Relaxed structures from a DFT study of P on In's site near the interface of pseudomorphic In0.5Ga0.5As on InP(001)

They can include metastable forms and reference structures, such as a clean host or a free molecule. Learned potentials proposed many of the starting structures, and made any amorphous part.

A periodic cell (As56Ga24In71P41, charge -1, net moment 1 μB), relaxed in HSE06:
192
Lattice="11.8138 0 0 0 11.8138 0 0 0 35.5036" pbc="T T T"
As 4.366 1.557 0.741
As 10.27 1.555 0.736
As 1.522 4.335 0.74
As 7.427 4.334 0.739
As 4.366 7.464 0.737
As 10.273 7.464 0.741
As 1.52 10.24 0.739
As 7.427 10.24 0.739
Ga 8.854 2.949 2.214
Ga 2.947 2.95 2.215
In 5.901 5.904 2.182
In 11.809 5.904 2.183
Ga 2.948 8.856 2.214
Ga 8.854 8.857 2.215
In 5.902 11.81 2.183
In 11.807 11.811 2.181
As 1.592 1.458 3.67
As 7.5 1.458 3.671
As 4.306 4.444 3.67
As 10.212 4.443 3.669
As 1.594 7.365 3.671
As 7.5 7.365 3.671
As 4.306 10.35 3.67
As 10.212 10.351 3.67
In 0 2.955 5.128
In 5.907 2.955 5.128
In 0 8.862 5.128
In 5.907 8.862 5.128
Ga 2.954 0 5.152
Ga 8.861 0.001 5.153
Ga 2.954 5.907 5.153
Ga 8.861 5.907 5.152
As 4.325 1.478 6.611
As 10.231 1.479 6.611
As 1.586 4.431 6.612
As 7.493 4.432 6.611
As 4.325 7.386 6.611
As 10.231 7.386 6.61
As 1.587 10.338 6.611
As 7.493 10.339 6.612
In 0.007 0.007 8.092
In 5.914 0.007 8.095
Ga 2.959 2.958 8.077
Ga 8.866 2.96 8.076
In 0.006 5.914 8.094
In 5.914 5.913 8.093
Ga 2.959 8.866 8.076
Ga 8.867 8.866 8.077
As 1.599 1.49 9.553
As 7.507 1.493 9.553
As 4.324 4.428 9.552
As 10.229 4.429 9.553
As 1.599 7.398 9.553
As 7.506 7.398 9.553
As 4.323 10.335 9.553
As 10.232 10.336 9.552
Ga 2.965 0.009 11.02
Ga 8.876 0.013 11.017
In 0.012 2.964 11.038
In 5.919 2.965 11.039
Ga 2.966 5.917 11.018
Ga 8.871 5.917 11.02
In 0.013 8.872 11.04
In 5.919 8.871 11.039
As 4.335 1.471 12.495
As 10.246 1.472 12.498
As 1.598 4.457 12.493
As 7.504 4.459 12.497
As 4.336 7.377 12.495
As 10.242 7.379 12.494
As 1.6 10.363 12.498
As 7.507 10.368 12.488
Ga 2.969 2.967 13.942
Ga 8.878 2.969 13.944
Ga 2.973 8.873 13.946
Ga 8.878 8.882 13.938
In 0.024 0.017 14.01
In 5.928 0.015 14
In 0.017 5.921 14.001
In 5.925 5.924 14.008
As 1.628 1.522 15.444
As 7.521 1.524 15.436
As 4.328 4.41 15.437
As 10.234 4.418 15.436
As 1.612 7.43 15.436
As 7.52 7.445 15.431
As 4.341 10.316 15.434
As 10.236 10.322 15.436
Ga 3.002 0.016 16.885
Ga 8.882 0.02 16.88
In 0.013 2.962 16.944
Ga 2.971 5.921 16.876
Ga 8.883 5.947 16.872
In 5.932 2.975 16.954
In 0.027 8.887 16.953
In 5.932 8.881 16.965
As 7.47 4.567 18.349
As 4.43 1.382 18.391
As 10.29 1.394 18.367
As 1.557 4.536 18.359
As 4.382 7.301 18.368
As 10.284 7.333 18.374
As 1.575 10.461 18.358
As 7.478 10.454 18.384
In 2.98 2.958 19.916
In 8.874 2.984 19.924
In 2.978 8.888 19.932
In 0.011 0.003 19.985
In 5.972 0.007 20.046
In 0.016 5.935 19.958
In 5.931 5.926 19.978
In 8.88 8.896 19.988
P 1.495 1.511 21.406
P 4.456 4.41 21.41
P 10.36 4.444 21.404
P 1.485 7.42 21.409
P 7.367 7.434 21.44
P 4.47 10.31 21.444
P 7.456 1.547 21.486
P 10.367 10.367 21.479
P 9.483 0.652 22.204
In 2.968 0.007 22.862
In 5.882 2.943 22.94
In 0.013 2.973 22.888
In 2.97 5.917 22.855
In 8.866 5.925 22.862
In 11.799 8.832 22.921
In 5.981 8.933 23.015
P 10.259 1.432 24.202
P 7.536 10.493 24.225
P 7.371 4.455 24.348
P 1.486 10.331 24.34
P 4.426 1.442 24.389
P 1.494 4.451 24.351
P 4.428 7.385 24.352
P 10.304 7.38 24.387
In 2.932 2.933 25.818
In 8.793 2.893 25.771
In 5.882 5.907 25.832
In 11.791 5.89 25.817
In 2.943 8.844 25.827
In 8.74 8.91 25.758
In 5.954 11.694 25.761
In 11.731 11.756 25.751
P 1.404 1.444 27.239
P 10.304 4.374 27.25
P 7.342 1.437 27.281
P 4.409 4.412 27.297
P 1.452 7.367 27.296
P 7.367 7.372 27.298
P 4.412 10.326 27.296
P 10.293 10.305 27.277
In 11.784 2.928 28.74
In 8.843 5.873 28.732
In 11.783 8.851 28.747
In 2.908 11.802 28.726
In 8.845 11.805 28.746
In 5.889 2.928 28.75
In 2.933 5.893 28.761
In 5.883 8.843 28.757
P 4.389 1.464 30.22
P 10.312 1.468 30.239
P 1.454 4.4 30.226
P 7.371 4.403 30.231
P 4.405 7.375 30.243
P 10.309 7.364 30.222
P 1.456 10.317 30.23
P 7.371 10.319 30.231
In 2.933 2.939 31.715
In 8.842 2.94 31.722
In 5.894 5.891 31.683
In 11.795 5.892 31.679
In 8.842 8.843 31.711
In 2.932 8.852 31.718
In 5.882 11.801 31.673
In 11.796 11.8 31.686
P 1.455 1.443 33.186
P 7.356 1.441 33.181
P 4.419 4.436 33.181
P 10.327 4.439 33.185
P 1.453 7.349 33.181
P 7.363 7.349 33.184
P 4.419 10.348 33.183
P 10.325 10.341 33.182
In 5.894 2.944 34.633
In 11.802 2.945 34.635
In 5.895 8.852 34.631
In 11.801 8.851 34.633
In 2.942 5.898 34.678
In 8.849 5.899 34.682
In 2.942 11.806 34.682
In 8.845 11.803 34.676

A periodic cell (As56Ga24In71P41, charge -1, net moment 1 μB), relaxed in HSE06:
192
Lattice="11.8138 0 0 0 11.8138 0 0 0 35.5036" pbc="T T T"
As 4.363 1.561 0.744
As 10.267 1.561 0.741
As 1.518 4.339 0.743
As 7.424 4.339 0.743
As 4.363 7.469 0.742
As 10.27 7.468 0.744
As 1.517 10.245 0.744
As 7.423 10.245 0.744
In 5.897 -0.001 2.187
In 11.803 -0.001 2.185
Ga 2.943 2.951 2.219
Ga 8.85 2.951 2.218
In 5.897 5.906 2.186
In 11.805 5.905 2.187
Ga 2.944 8.858 2.218
Ga 8.851 8.858 2.219
As 1.591 1.456 3.672
As 7.499 1.456 3.673
As 4.304 4.442 3.672
As 10.211 4.441 3.672
As 1.592 7.363 3.673
As 7.498 7.363 3.673
As 4.304 10.348 3.672
As 10.211 10.349 3.673
In 5.904 2.952 5.13
In 11.811 2.951 5.13
In 5.905 8.859 5.131
In 11.812 8.858 5.129
Ga 2.951 5.904 5.155
Ga 8.858 5.903 5.154
Ga 2.951 11.81 5.154
Ga 8.858 11.811 5.156
As 4.325 1.471 6.611
As 10.231 1.472 6.613
As 1.586 4.424 6.613
As 7.493 4.424 6.612
As 4.325 7.379 6.612
As 10.232 7.377 6.61
As 1.587 10.331 6.612
As 7.493 10.331 6.614
Ga 2.959 2.948 8.076
Ga 8.865 2.95 8.078
In 0.005 5.904 8.095
In 5.913 5.904 8.094
Ga 2.959 8.856 8.078
Ga 8.867 8.854 8.076
In 0.007 11.81 8.093
In 5.913 11.812 8.096
As 10.236 10.319 9.549
As 1.601 1.477 9.553
As 7.509 1.48 9.554
As 4.325 4.415 9.55
As 10.231 4.416 9.553
As 1.601 7.386 9.553
As 7.509 7.385 9.553
As 4.325 10.323 9.553
In 0.012 2.948 11.037
In 5.918 2.951 11.039
Ga 2.967 5.901 11.016
Ga 8.873 5.902 11.021
In 0.015 8.856 11.041
In 5.921 8.856 11.037
Ga 2.966 11.809 11.021
Ga 8.879 11.805 11.012
As 10.252 1.443 12.489
As 4.338 1.454 12.495
As 1.602 4.438 12.491
As 7.506 4.439 12.496
As 4.34 7.359 12.49
As 10.246 7.361 12.496
As 1.603 10.346 12.499
As 7.513 10.349 12.487
Ga 2.97 2.948 13.943
Ga 8.879 2.933 13.93
Ga 2.98 8.853 13.942
Ga 8.883 8.863 13.941
In 0.02 5.897 14.001
In 5.927 5.907 14.005
In 0.028 11.81 14.013
In 5.932 11.809 13.997
As 1.635 1.498 15.449
As 7.523 1.501 15.437
As 4.332 4.391 15.432
As 10.243 4.364 15.415
As 1.619 7.408 15.428
As 7.525 7.422 15.43
As 4.351 10.293 15.43
As 10.236 10.307 15.442
Ga 8.889 5.887 16.832
Ga 8.877 0 16.893
Ga 2.976 5.901 16.87
In 0.033 8.862 16.945
Ga 3.016 11.804 16.885
In 0.014 2.926 16.954
In 5.925 2.947 16.951
In 5.948 8.872 16.968
As 1.566 4.506 18.349
As 7.464 4.542 18.341
As 10.301 7.252 18.308
As 1.583 10.439 18.348
As 4.44 1.356 18.406
As 10.295 1.361 18.393
As 4.393 7.286 18.355
As 7.495 10.428 18.407
In 2.963 2.922 19.919
In 8.89 2.992 19.914
In 0.039 5.922 19.941
In 8.942 8.81 19.928
In 2.997 8.877 19.921
In 5.924 5.907 19.973
In 11.804 11.723 19.997
In 6.016 0.02 20.072
P 1.452 1.482 21.401
P 4.438 4.398 21.399
P 10.361 4.457 21.397
P 1.538 7.374 21.391
P 7.374 7.418 21.413
P 10.4 10.204 21.408
P 4.47 10.329 21.437
P 7.45 1.628 21.534
P 9.033 0.386 22.611
In 2.946 0.005 22.867
In 11.801 2.969 22.875
In 2.98 5.894 22.86
In 8.855 5.927 22.867
In 0.024 8.789 22.858
In 5.857 2.993 22.961
In 5.974 8.918 22.965
P 10.172 1.523 24.237
P 4.417 7.405 24.348
P 1.447 10.339 24.328
P 7.499 10.474 24.266
P 4.408 1.458 24.383
P 1.473 4.438 24.351
P 7.355 4.488 24.374
P 10.323 7.381 24.366
In 11.685 11.799 25.717
In 2.918 2.94 25.829
In 8.787 2.974 25.837
In 5.868 5.945 25.845
In 11.788 5.901 25.821
In 2.926 8.876 25.815
In 8.787 8.898 25.767
In 5.934 11.75 25.782
P 1.381 1.452 27.235
P 7.336 1.47 27.299
P 4.397 4.43 27.298
P 10.308 4.429 27.299
P 1.452 7.386 27.291
P 7.365 7.4 27.306
P 4.404 10.346 27.293
P 10.292 10.334 27.277
In 2.892 0.003 28.723
In 11.782 8.87 28.744
In 8.834 0.006 28.754
In 11.781 2.942 28.751
In 5.871 2.951 28.764
In 2.924 5.91 28.765
In 8.831 5.912 28.765
In 5.876 8.869 28.759
P 4.373 1.478 30.224
P 10.305 1.481 30.244
P 1.45 4.416 30.233
P 7.361 4.42 30.242
P 4.401 7.391 30.243
P 10.309 7.398 30.238
P 1.45 10.331 30.234
P 7.362 10.336 30.24
In 5.87 0.004 31.678
In 2.925 2.953 31.724
In 8.834 2.952 31.728
In 5.884 5.907 31.691
In 11.788 5.908 31.684
In 2.927 8.864 31.722
In 8.835 8.865 31.724
In 11.789 11.812 31.691
P 1.449 1.453 33.191
P 7.348 1.452 33.185
P 4.413 4.448 33.188
P 10.322 4.451 33.188
P 1.449 7.36 33.186
P 7.358 7.362 33.189
P 4.413 10.358 33.187
P 10.321 10.357 33.193
In 5.888 2.954 34.638
In 11.795 2.954 34.638
In 5.888 8.862 34.636
In 11.796 8.859 34.638
In 2.935 0 34.686
In 8.837 0 34.683
In 2.935 5.907 34.684
In 8.843 5.907 34.685

A periodic cell (As56Ga24In71P41, charge -2), relaxed in HSE06:
192
Lattice="11.8138 0 0 0 11.8138 0 0 0 35.5036" pbc="T T T"
As 4.388 1.572 0.74
As 10.296 1.573 0.741
As 1.542 4.348 0.738
As 7.449 4.349 0.742
As 4.387 7.478 0.741
As 10.294 7.479 0.739
As 1.542 10.256 0.742
As 7.452 10.257 0.737
In 0.005 0.002 2.183
In 5.914 0.002 2.18
Ga 2.959 2.957 2.214
Ga 8.867 2.956 2.214
In 0.006 5.908 2.181
In 5.912 5.909 2.183
Ga 2.96 8.863 2.215
Ga 8.867 8.864 2.213
As 1.6 1.464 3.669
As 7.507 1.463 3.67
As 4.312 4.449 3.671
As 10.22 4.448 3.67
As 1.6 7.37 3.67
As 7.507 7.371 3.668
As 4.313 10.356 3.669
As 10.219 10.356 3.671
In 5.904 2.951 5.128
In 11.811 2.951 5.129
In 5.905 8.858 5.128
In 11.811 8.858 5.128
Ga 2.951 0 5.15
Ga 8.858 -0.001 5.154
Ga 2.951 5.906 5.154
Ga 8.858 5.906 5.15
As 4.316 1.475 6.609
As 10.224 1.476 6.612
As 1.578 4.429 6.61
As 7.485 4.431 6.607
As 4.318 7.383 6.611
As 10.224 7.381 6.608
As 1.578 10.337 6.608
As 7.485 10.336 6.61
Ga 2.942 2.949 8.077
Ga 8.848 2.952 8.076
In 5.897 5.901 8.096
In 11.802 5.901 8.095
Ga 2.943 8.858 8.077
Ga 8.851 8.854 8.075
In 5.894 11.808 8.094
In 11.803 11.807 8.097
As 7.48 1.485 9.546
As 4.301 4.416 9.55
As 1.577 7.39 9.547
As 10.208 10.319 9.549
As 1.578 1.481 9.552
As 10.208 4.418 9.552
As 7.486 7.388 9.551
As 4.301 10.325 9.553
In 5.884 2.945 11.044
In 11.793 2.943 11.043
Ga 2.934 5.901 11.015
Ga 8.842 5.9 11.024
In 5.888 8.85 11.042
In 11.796 8.85 11.043
Ga 2.935 11.807 11.024
Ga 8.837 11.806 11.008
As 10.203 1.44 12.48
As 4.297 1.454 12.5
As 1.563 4.443 12.488
As 7.469 4.438 12.493
As 4.3 7.356 12.489
As 10.209 7.359 12.496
As 1.565 10.346 12.494
As 7.463 10.358 12.486
Ga 2.92 2.948 13.949
Ga 8.832 2.926 13.935
Ga 2.933 8.849 13.946
Ga 8.834 8.866 13.935
In 5.88 5.896 14.008
In 11.788 5.89 14.013
In 5.873 11.801 14.021
In 11.785 11.803 14.005
As 1.549 1.508 15.433
As 7.476 1.494 15.441
As 4.285 4.383 15.437
As 10.191 4.359 15.417
As 1.57 7.408 15.433
As 7.471 7.428 15.412
As 4.263 10.3 15.447
As 10.194 10.294 15.437
Ga 8.83 5.891 16.822
Ga 2.892 0.003 16.896
Ga 2.924 5.895 16.878
Ga 8.837 11.8 16.894
In 5.856 2.915 16.972
In 11.766 2.927 16.98
In 11.782 8.84 16.964
In 5.889 8.872 16.955
As 7.415 4.533 18.308
As 10.237 7.233 18.322
As 4.341 1.317 18.381
As 10.218 1.371 18.413
As 1.514 4.509 18.363
As 4.336 7.294 18.351
As 1.452 10.449 18.398
As 7.432 10.429 18.383
In 2.92 2.907 19.923
In 5.869 5.874 19.944
In 8.834 8.804 19.922
In 2.928 8.885 19.916
In 8.78 2.99 19.952
In 11.785 5.899 19.972
In 5.969 0.025 20.062
In 11.696 11.775 20.09
P 1.42 1.49 21.445
P 7.318 1.606 21.442
P 4.358 4.434 21.392
P 10.35 4.389 21.425
P 7.349 7.345 21.394
P 1.451 7.415 21.397
P 4.427 10.313 21.411
P 10.255 10.162 21.499
P 8.423 11.232 22.317
In 5.882 3.043 22.874
In 2.91 5.918 22.855
In 8.857 5.886 22.863
In 5.905 8.83 22.879
In 2.945 11.811 22.866
In 11.726 2.881 23.009
In 0.038 8.845 22.953
P 7.507 10.296 24.184
P 10.184 1.328 24.252
P 4.449 1.484 24.328
P 1.481 4.417 24.352
P 7.404 4.44 24.386
P 10.358 7.34 24.367
P 4.405 7.361 24.355
P 1.484 10.372 24.396
In 6.055 0.028 25.687
In 11.774 0.125 25.768
In 8.979 2.922 25.761
In 2.979 2.954 25.812
In 0.033 5.889 25.838
In 5.93 5.929 25.817
In 2.985 8.887 25.821
In 8.925 8.893 25.79
P 4.53 10.38 27.223
P 1.511 1.484 27.306
P 7.432 1.5 27.269
P 4.457 4.44 27.295
P 10.357 4.442 27.32
P 1.506 7.399 27.3
P 7.418 7.419 27.279
P 10.388 10.366 27.286
In 3.024 0.008 28.715
In 8.882 0.006 28.734
In 5.944 2.954 28.734
In 0.028 8.883 28.75
In 5.938 8.889 28.733
In 0.032 2.963 28.755
In 2.98 5.916 28.757
In 8.884 5.934 28.751
P 4.461 1.494 30.236
P 10.355 1.488 30.234
P 1.508 4.436 30.248
P 7.413 4.435 30.232
P 4.458 7.412 30.228
P 10.359 7.413 30.243
P 1.533 10.348 30.219
P 7.414 10.345 30.24
In 0.034 0.007 31.666
In 5.933 0.011 31.685
In 2.981 2.959 31.715
In 8.883 2.961 31.711
In 0.019 5.92 31.684
In 5.93 5.918 31.674
In 2.979 8.871 31.713
In 8.883 8.876 31.721
P 1.492 1.464 33.184
P 7.4 1.467 33.189
P 4.458 4.463 33.185
P 10.361 4.46 33.186
P 1.493 7.375 33.186
P 7.397 7.372 33.186
P 4.457 10.368 33.188
P 10.371 10.372 33.183
In 0.015 2.958 34.629
In 5.923 2.961 34.631
In 0.016 8.867 34.631
In 5.922 8.865 34.633
In 2.968 0.005 34.679
In 8.882 0.008 34.676
In 2.969 5.913 34.677
In 8.874 5.912 34.678

A periodic cell (As56Ga24In71P41, charge -2), relaxed in HSE06:
192
Lattice="11.8138 0 0 0 11.8138 0 0 0 35.5036" pbc="T T T"
As 4.376 1.567 0.747
As 1.532 4.342 0.75
As 7.439 4.344 0.747
As 10.283 7.474 0.747
As 1.532 10.25 0.747
As 10.285 1.566 0.753
As 4.378 7.474 0.75
As 7.441 10.25 0.751
In 5.907 0.001 2.187
Ga 2.953 2.953 2.222
Ga 8.86 2.954 2.221
In 0 5.907 2.187
In 5.907 5.907 2.189
Ga 2.954 8.861 2.22
Ga 8.861 8.859 2.223
In 0.001 11.813 2.19
As 1.598 1.459 3.675
As 7.504 1.46 3.674
As 4.31 4.445 3.674
As 10.217 4.445 3.672
As 1.598 7.367 3.672
As 7.505 7.366 3.674
As 4.311 10.353 3.672
As 10.217 10.351 3.675
In -0.001 2.951 5.129
In 5.907 2.951 5.13
In 0.001 8.857 5.13
In 5.907 8.859 5.129
Ga 2.953 5.905 5.155
Ga 8.861 5.904 5.153
Ga 2.954 11.811 5.153
Ga 8.86 11.812 5.155
As 4.323 1.472 6.608
As 10.23 1.474 6.608
As 1.584 4.427 6.608
As 7.492 4.427 6.608
As 4.323 7.381 6.608
As 10.231 7.377 6.607
As 1.587 10.334 6.607
As 7.491 10.334 6.608
Ga 2.952 2.948 8.072
Ga 8.86 2.95 8.074
In -0.001 5.902 8.094
In 5.908 5.904 8.091
Ga 2.954 8.857 8.075
Ga 8.861 8.853 8.07
In 0.002 11.81 8.09
In 5.906 11.81 8.092
As 1.592 1.48 9.545
As 7.498 1.481 9.543
As 4.316 4.415 9.539
As 10.222 4.415 9.546
As 1.592 7.388 9.543
As 7.5 7.387 9.544
As 4.316 10.324 9.547
As 10.226 10.318 9.536
In 5.903 2.948 11.032
In 11.811 2.945 11.035
Ga 2.954 5.899 11.006
Ga 8.859 5.9 11.015
In -0.001 8.854 11.034
In 5.909 8.855 11.035
Ga 2.953 11.808 11.015
Ga 8.864 11.801 10.999
As 10.229 1.438 12.472
As 4.321 1.455 12.483
As 1.585 4.442 12.476
As 7.487 4.44 12.481
As 4.323 7.355 12.474
As 10.23 7.359 12.483
As 1.583 10.347 12.482
As 7.5 10.349 12.475
Ga 2.948 2.95 13.934
Ga 8.854 2.927 13.918
Ga 2.956 8.849 13.925
Ga 8.863 8.855 13.936
In 0.001 5.898 13.995
In 5.905 5.903 13.998
In -0.001 11.804 14.002
In 5.918 11.812 13.988
As 1.595 1.506 15.421
As 7.497 1.508 15.427
As 4.306 4.392 15.421
As 10.219 4.361 15.387
As 1.601 7.408 15.416
As 7.503 7.412 15.418
As 4.324 10.293 15.394
As 10.219 10.294 15.43
Ga 8.86 5.861 16.824
Ga 2.978 11.805 16.841
In 11.796 2.937 16.947
Ga 2.951 5.9 16.873
In 0.009 8.848 16.95
In 5.91 8.868 16.94
Ga 8.857 11.807 16.877
In 5.894 2.953 16.958
As 1.531 4.515 18.35
As 7.449 4.526 18.348
As 10.285 7.213 18.29
As 4.366 7.291 18.348
As 1.576 10.43 18.318
As 4.364 1.363 18.357
As 10.245 1.391 18.361
As 7.425 10.448 18.353
In 8.907 8.832 19.823
In 2.935 2.934 19.924
In 2.958 8.864 19.933
In 11.788 11.752 19.918
In 5.988 0.114 20.025
In 8.74 2.883 19.978
In 0.001 5.899 19.98
In 5.907 5.912 19.965
P 10.338 10.253 21.277
P 1.421 1.471 21.397
P 4.432 4.401 21.397
P 10.306 4.391 21.387
P 1.477 7.4 21.422
P 7.396 7.433 21.383
P 4.459 10.356 21.385
P 7.531 1.355 21.57
In 5.968 2.896 22.785
In 11.747 8.916 22.841
In 2.947 0.004 22.859
In 11.693 2.872 22.905
In 2.965 5.906 22.855
In 8.855 5.914 22.858
In 6.01 8.987 22.886
P 9.344 11.382 23.469
P 4.42 1.51 24.324
P 1.438 4.403 24.324
P 7.345 4.451 24.327
P 4.473 7.438 24.318
P 10.328 7.393 24.343
P 1.457 10.349 24.335
P 7.506 10.466 24.444
P 10.218 1.413 24.486
In 5.885 0.059 25.813
In 2.936 2.959 25.804
In 8.806 3.021 25.842
In 5.901 5.936 25.803
In 11.806 5.91 25.794
In 2.958 8.883 25.785
In 8.88 8.877 25.835
In 11.794 11.801 25.832
P 1.495 1.471 27.316
P 7.363 1.506 27.328
P 4.422 4.446 27.284
P 10.34 4.453 27.317
P 1.481 7.392 27.277
P 7.39 7.371 27.318
P 10.348 10.332 27.341
P 4.435 10.35 27.293
In 0.009 2.954 28.749
In 5.91 8.862 28.747
In 2.97 0.008 28.773
In 8.857 0.011 28.763
In 5.888 2.978 28.774
In 2.949 5.918 28.751
In 8.86 5.913 28.786
In 0.015 8.856 28.773
P 10.334 1.494 30.248
P 1.481 4.432 30.245
P 4.423 7.399 30.244
P 7.383 10.336 30.247
P 4.429 1.494 30.268
P 7.386 4.427 30.266
P 10.339 7.396 30.265
P 1.493 10.334 30.257
In -0.001 0.004 31.688
In 5.912 0.005 31.7
In 2.948 2.963 31.732
In 8.86 2.953 31.735
In 0.003 5.908 31.7
In 5.903 5.918 31.695
In 2.957 8.863 31.735
In 8.861 8.872 31.728
P 1.468 1.46 33.197
P 7.381 1.456 33.207
P 4.435 4.458 33.2
P 10.343 4.453 33.201
P 1.473 7.364 33.203
P 7.378 7.371 33.197
P 4.439 10.362 33.201
P 10.345 10.365 33.199
In -0.001 2.954 34.645
In 5.906 2.958 34.641
In 0 8.863 34.641
In 5.909 8.865 34.645
In 2.952 0.004 34.688
In 8.864 0.002 34.694
In 2.954 5.91 34.694
In 8.859 5.911 34.688

A periodic cell (As56Ga24In71P41), relaxed in HSE06:
192
Lattice="11.8138 0 0 0 11.8138 0 0 0 35.5036" pbc="T T T"
As 10.267 1.55 0.735
As 4.364 1.553 0.741
As 1.519 4.332 0.739
As 7.424 4.33 0.739
As 4.363 7.459 0.737
As 10.271 7.46 0.741
As 1.517 10.236 0.739
As 7.425 10.237 0.739
Ga 2.946 2.948 2.217
Ga 8.852 2.946 2.214
In 5.899 5.901 2.183
In 11.808 5.901 2.185
Ga 2.946 8.853 2.215
Ga 8.852 8.854 2.216
In 5.901 11.807 2.184
In 11.806 11.808 2.183
As 1.59 1.456 3.67
As 7.498 1.456 3.671
As 4.303 4.442 3.671
As 10.21 4.441 3.669
As 1.591 7.363 3.671
As 7.497 7.363 3.671
As 4.303 10.348 3.67
As 10.21 10.349 3.671
In 5.905 2.954 5.127
In 11.812 2.954 5.127
In 5.905 8.861 5.127
In 11.812 8.861 5.127
Ga 2.952 0 5.152
Ga 8.859 0 5.152
Ga 2.952 5.907 5.153
Ga 8.858 5.907 5.152
As 4.323 1.479 6.612
As 10.229 1.48 6.611
As 1.584 4.431 6.613
As 7.491 4.431 6.612
As 4.322 7.386 6.612
As 10.229 7.387 6.612
As 1.584 10.338 6.612
As 7.491 10.338 6.612
In 0.005 0.008 8.09
In 5.914 0.008 8.092
Ga 2.958 2.96 8.075
Ga 8.865 2.96 8.074
In 0.005 5.915 8.091
In 5.911 5.914 8.09
Ga 2.957 8.866 8.075
Ga 8.864 8.868 8.076
As 1.597 1.492 9.554
As 7.507 1.493 9.556
As 4.321 4.432 9.555
As 10.228 4.432 9.553
As 1.598 7.399 9.557
As 7.503 7.4 9.554
As 4.321 10.338 9.553
As 10.228 10.341 9.555
Ga 2.965 0.012 11.014
Ga 8.876 0.018 11.021
In 0.011 2.968 11.033
In 5.92 2.968 11.034
Ga 2.965 5.919 11.019
Ga 8.87 5.92 11.014
In 0.011 8.877 11.033
In 5.916 8.873 11.034
As 4.335 1.475 12.493
As 10.248 1.483 12.507
As 1.597 4.458 12.498
As 7.504 4.462 12.496
As 4.334 7.383 12.501
As 10.239 7.384 12.493
As 1.598 10.367 12.496
As 7.504 10.367 12.493
Ga 2.973 2.97 13.938
Ga 8.88 2.985 13.945
Ga 2.967 8.88 13.942
Ga 8.876 8.881 13.934
In 0.031 0.025 14.004
In 5.925 0.019 13.992
In 0.015 5.928 13.993
In 5.925 5.924 14.001
As 7.521 1.532 15.428
As 4.327 4.415 15.439
As 1.611 7.432 15.438
As 7.521 7.439 15.438
As 4.332 10.325 15.437
As 10.238 10.326 15.427
As 1.638 1.526 15.452
As 10.233 4.441 15.45
Ga 3.009 0.025 16.896
Ga 8.892 0.032 16.852
In 0.029 2.985 16.93
In 5.933 2.977 16.941
Ga 2.97 5.925 16.873
Ga 8.884 5.963 16.895
In 0.02 8.888 16.939
In 5.913 8.868 16.944
As 10.3 1.406 18.339
As 7.467 10.457 18.338
As 4.445 1.393 18.411
As 1.561 4.55 18.372
As 7.459 4.566 18.359
As 4.376 7.298 18.378
As 10.282 7.369 18.41
As 1.579 10.445 18.358
In 0.042 0.035 19.938
In 2.99 2.973 19.92
In 8.894 2.993 19.892
In 2.974 8.88 19.941
In 0.016 5.947 19.965
In 5.926 5.929 19.986
In 8.812 8.927 19.978
In 5.972 11.769 20.023
P 1.504 1.519 21.404
P 4.49 4.386 21.432
P 10.363 4.441 21.403
P 1.445 7.46 21.433
P 7.559 1.445 21.49
P 7.36 7.44 21.451
P 4.471 10.299 21.45
P 10.288 10.502 21.493
P 9.622 0.76 22.104
In 2.978 0.015 22.851
In 0.024 2.978 22.89
In 2.963 5.918 22.86
In 8.875 5.931 22.851
In 5.936 2.906 22.972
In 5.976 8.931 23.032
In 11.765 8.892 22.973
P 10.242 1.383 24.171
P 7.538 10.493 24.221
P 7.388 4.461 24.344
P 1.507 10.344 24.345
P 4.438 1.429 24.388
P 1.491 4.447 24.354
P 4.424 7.376 24.352
P 10.291 7.39 24.387
In 2.942 2.929 25.818
In 8.774 2.887 25.776
In 5.876 5.898 25.837
In 11.789 5.896 25.818
In 2.945 8.829 25.837
In 8.727 8.911 25.771
In 5.957 11.68 25.772
In 11.746 11.729 25.774
P 1.404 1.446 27.23
P 10.307 4.359 27.23
P 7.341 1.425 27.282
P 4.409 4.404 27.297
P 1.449 7.361 27.297
P 7.361 7.364 27.295
P 4.412 10.316 27.295
P 10.288 10.296 27.281
In 11.785 2.924 28.746
In 8.84 5.859 28.729
In 2.906 11.793 28.729
In 5.888 2.92 28.759
In 2.932 5.885 28.768
In 5.88 8.833 28.767
In 11.781 8.842 28.758
In 8.847 11.8 28.76
P 4.385 1.456 30.215
P 10.314 1.465 30.238
P 1.453 4.394 30.223
P 7.371 4.395 30.228
P 4.402 7.367 30.243
P 10.305 7.35 30.215
P 1.454 10.312 30.228
P 7.37 10.311 30.229
In 2.932 2.932 31.72
In 8.842 2.935 31.728
In 5.893 5.883 31.688
In 11.793 5.885 31.684
In 2.931 8.846 31.724
In 8.841 8.833 31.714
In 5.88 11.794 31.678
In 11.796 11.795 31.692
P 1.454 1.438 33.186
P 7.354 1.436 33.177
P 4.417 4.43 33.179
P 10.326 4.434 33.185
P 1.45 7.344 33.179
P 7.362 7.343 33.183
P 4.417 10.342 33.182
P 10.323 10.334 33.177
In 5.892 2.939 34.636
In 11.801 2.94 34.639
In 5.894 8.847 34.634
In 11.799 8.846 34.635
In 2.94 5.893 34.679
In 8.848 5.894 34.686
In 2.941 11.801 34.686
In 8.843 11.797 34.677
